## N on C's site with added H near the interface of SiO2 on 4H-SiC(11-20), interface 1, depth 2.4 Å on the 4H-SiC side
r2SCAN results
remark: one site in one model; one charge is only metastable; the passivant doesn't stay bonded at the defect; the same calculation in HSE06 missed its lab check
transition level above valence band of 4H-SiC (+1/0): -0.22 eV